First-principles data

IrPTe [P21/c, #14] was studied in optPBE-vdW, where its speed of sound (shear waves, polycrystal) equals 2.925 km/s and its θD^el equals 355.8 K.

AsAu2O8P [P-4, #81] was studied in r²SCAN, where its speed of sound (shear waves, polycrystal) equals 2.510 km/s and its θD^el equals 351.3 K.

Within PET-OMAD-S (machine-learned potential), As7Ga6In2Sb [Cm, #8] is found to have a speed of sound (shear waves, polycrystal) of 2.384 km/s and a θD^el of 271.2 K.

Ag2AlGaSTe3 [P1, #1] was studied in r²SCAN, where its speed of sound (shear waves, polycrystal) equals 1.836 km/s and its θD^el equals 202.0 K.

Ag4Ge5Si3Zr4 [I4mm, #107] was studied in PET-OMAD-S (machine-learned potential), where its speed of sound (shear waves, polycrystal) equals 2.934 km/s and its θD^el equals 376.7 K.

Within PET-MAD-S 1.6 (machine-learned potential), CdHf4Mg3Pt6 [Pm, #6] is found to have a speed of sound (shear waves, polycrystal) of 1.816 km/s and a θD^el of 228.9 K.

Within PET-OMat-S (machine-learned potential), As4Ba2Mg2Sr [C2/m, #12] is found to have a speed of sound (shear waves, polycrystal) of 2.291 km/s and a θD^el of 246.1 K.

Mo3WZr6 [Amm2, #38] was studied in PET-MAD-S 1.6 (machine-learned potential), where its speed of sound (shear waves, polycrystal) equals 1.105 km/s and its θD^el equals 138.2 K.

Ba2CaS2Se2Sr [P2/m, #10] was studied in PET-MAD-S 1.6 (machine-learned potential), where its speed of sound (shear waves, polycrystal) equals 2.664 km/s and its θD^el equals 280.8 K.

Mo5NbW [Pm, #6] was studied in PET-MAD-S 1.6 (machine-learned potential), where its speed of sound (shear waves, polycrystal) equals 2.811 km/s and its θD^el equals 369.7 K.

Ca2Rh2Fe2As3P [C2] was studied in SevenNet-l3i5 (machine-learned potential), where its speed of sound (shear waves, polycrystal) equals 2.361 km/s and its θD^el equals 307.7 K.

Within PET-OMat-S (machine-learned potential), AcAsLi3P [C2/m, #12] is found to have a speed of sound (shear waves, polycrystal) of 2.743 km/s and a θD^el of 333.6 K.

Within PET-OMat-S (machine-learned potential), CoFe8PdPt6 [P-1, #2] is found to have a speed of sound (shear waves, polycrystal) of 2.325 km/s and a θD^el of 324.2 K.

Au4Pt4Ti [Cm, #8] was studied in EAM (force field), where its speed of sound (shear waves, polycrystal) equals 1.269 km/s and its θD^el equals 169.9 K.

Within PET-OMAD-S (machine-learned potential), HfS6Sn2Zr [Pmc21, #26] is found to have a speed of sound (shear waves, polycrystal) of 1.915 km/s and a θD^el of 222.1 K.

Within PET-MAD-S 1.6 (machine-learned potential), C6Ge4SiSn5 [Cm, #8] is found to have a speed of sound (shear waves, polycrystal) of 3.321 km/s and a θD^el of 429.1 K.